Q: What does r²SCAN+U give for Ni<sub>5</sub>O<sub>8</sub> [Imm2, no. 44]?
A: The magnetic moment per atom is 0.0 Bohr magnetons per atom.

Task: estimate the r2SCAN result for ordered ScTe<sub>0.5</sub>Se<sub>0.5</sub> [R3m, no. 160].
Answer: incompressibility 78 GPa

Q: What does HSE06 give for Lu<sub>4</sub>Li<sub>2</sub>Na<sub>4</sub>O<sub>9</sub> [P2<sub>1</sub>/m, no. 11]?
A: The calculated band gap E<sub>g</sub> is 4.6 eV.

Task: estimate the r²SCAN+rVV10 result for 2H-aluminium phosphide(10-10) surface.
Answer: IP 5.9 eV

Task: estimate the r²SCAN+U result for Ti<sub>2</sub>ZrO<sub>3</sub> [P-62m, no. 189].
Answer: enthalpy of formation -2.7 eV per atom

Q: What does r²SCAN+rVV10 give for TiZr<sub>2</sub>S<sub>3</sub>Cl<sub>3</sub> [P-1, no. 2] (remark: only rough, in a semimetal)?
A: The plasma frequency anisotropy ω<sub>p</sub>,mid/ω<sub>p</sub>,max along the principal axes is 0.42.

Task: estimate the r²SCAN+U result for BiCu2O2(AsO4) [Pnma].
Answer: mass per unit volume 6.64 g cm⁻³ and decomposition energy ΔE<sub>d</sub> (compound minus competing phases) 19 meV per atom

Q: What does r²SCAN+U give for W<sub>2</sub>NiO<sub>6</sub> [P4<sub>2</sub>/mnm, no. 136]?
A: The mean atomic volume is 11 A^3/atom.